First-principles data

Compound  Case  Functional  Remark  E$_{t}$ − E$_{v}$ (+4/+3), InP [eV]  Energy from the +4/+3 defect transition level up to the InP CBM [eV]  Defect level (+4/+3) above E$_{V}$ of a-Al$_{2}$O$_{3}$ [eV]  E$_{CBM}$(a-Al$_{2}$O$_{3}$) − ε(+4/+3) [eV]
In-for-P substitution near the interface of Al$_{2}$O$_{3}$ with In-terminated InP(001)  7.8 Å into the InP from interface 2, the lower cation-terminated (001) face of InP against Al2O3, at a site bonded to 4 In  HSE  one site in one model; a metastable level; includes a wider rearrangement of the stack; its depth differs with its charge; this method missed its lab check  0.27  1.05  1.51  3.93